DFT results

Q: What does HSE06 ΔSCF on r²SCAN geometries give for an In atom (with a share of the trapped electrons; neighbours O at 2.15, 2.29, 2.32 and 2.40 Å; nearest metal Zn at 2.73 Å; 2.06 Å from the defect) at an O vacancy (charge 0; the missing O was bonded to 2 In, 1 Ga and 1 Zn; nearest metals In at 2.1 Å, Zn at 2.2 Å, In at 2.3 Å, Ga at 2.4 Å and Zn at 3.3 Å) in amorphous InGaZnO<sub>4</sub> (remark: not checked against measurements; a learned potential made the glass)?
A: The In 3d chemical shift in binding energy, referenced to the average of all In sites in the defect-free film is -0.62 eV.